DFT results

Crystal & Case & Functional & Remark & Harmonic normal-mode frequency [1/cm] \\
\hline
(101) surface of α-cristobalite SiO$_2$ with 4.9 Q³ silanols/nm² & band of the O-H stretch of hydrogen-bonded OH bonded to Si (the lower in wavenumber of 2 such; one mode per cell) at the reacting site before the step O-Ru(C5H5)(CO)2* + H2O → O-Ru(OH)(CO)2* + CpH (earlier: RuCpEt(CO)2 binds at O-H and loses Et as C2H6), 1.6 nm² cell & GGA-PBEsol & such values missed their lab check in r2SCAN+rVV10 & 3216 \\
amorphous Si$_3$N$_4$ slab bearing 4.3 NH$_2$ and 4.3 NH per square nanometer of surface & band of the antisymmetric N-H stretch of weakly hydrogen-bonded NH2 bonded to Si (mixed with the symmetric N-H stretch of hydrogen-bonded NH2 bonded to Si; one mode per cell) at the reacting site before the step N-H* + HfCl4 → N-HfCl3* + HCl, 1.2 nm² cell & r²SCAN+rVV10 & such values missed their lab check in r2SCAN+rVV10; one small patch, and a learned potential made the glass & 3517 \\